Calculated properties

Within a mean-field microkinetic model on optB88-vdW//rev-vdW-DF2 (worse than guessing on published processes), thermal ALD of NiSi2 on Si-terminated NiSi2(111) from Ni(CH2CHCH2)2, then SiH3N(CH3)2 (doses: 10 Pa for 2 s then 100 Pa for 10 s, with 5 s purges) (remark: this model missed its lab check; growth from the precursor alone may be false; the model has no sink for the precursor's carbon, so any that stays limits growth; saturation is unsure, as dense layers rebuild the surface; self-limited growth, off the film's composition, with solid C favoured) is found to have a net Ni atom uptake per ALD cycle at 100 °C of 7.4 atoms/nm² and a net Si atom uptake per ALD cycle at 100 °C of 4.8 atoms/nm². the Ni(Me-amd)2/SiH₂I₂ thermal ALD process for NiSi on the Ni/Si-terminated NiSi(111) surface (doses: 10 Pa for 2 s then 100 Pa for 10 s, with 5 s purges, Me-amd: N,N'-dimethylacetamidinate) was studied in a mean-field microkinetic model on RPBE//rev-vdW-DF2 (worse than guessing on published processes) (remark: this model missed its lab check; growth from the precursor alone may be false; the precursor already loosens a ligand as it lands; the model has no sink for the precursor's carbon, so any that stays limits growth; some by-products' volatility is assumed; unlimited, CVD-like growth from an endless supply of gas, off the film's composition, with solid C favoured), where its net Ni atom uptake per ALD cycle at 300 °C equals 4.2 atoms/nm², its net Si atom uptake per ALD cycle at 300 °C equals 0.00 atoms/nm², its net Ni atom uptake per ALD cycle at 400 °C equals 920 atoms/nm² and its net Si atom uptake per ALD cycle at 400 °C equals 0.053 atoms/nm². Within a mean-field microkinetic model on RPBE//rev-vdW-DF2 (worse than guessing on published processes), thermal ALD of Ni2Si on Ni-terminated δ-Ni2Si(100) (axes b < a < c) from Ni(iPr-dad)2, then Si2H6 (doses: 10 Pa for 2 s then 100 Pa for 10 s, with 5 s purges, iPr-dad: 1,4-diisopropyl-1,4-diazabutadiene) (remark: this model missed its lab check; growth from the precursor alone may be false; the model has no sink for the precursor's carbon, so any that stays limits growth; saturation is unsure, as dense layers rebuild the surface; no growth of Ni2Si; that may be false, as this functional puts deposition too far uphill) is found to have a net Ni atom uptake per ALD cycle at 100 °C of 0.00 atoms/nm², a net Si atom uptake per ALD cycle at 100 °C of 0.00 atoms/nm², a net Ni atom uptake per ALD cycle at 200 °C of 0.00 atoms/nm², a net Si atom uptake per ALD cycle at 200 °C of 0.00 atoms/nm², a net Ni atom uptake per ALD cycle at 300 °C of 0.00 atoms/nm² and a net Si atom uptake per ALD cycle at 300 °C of 0.00 atoms/nm².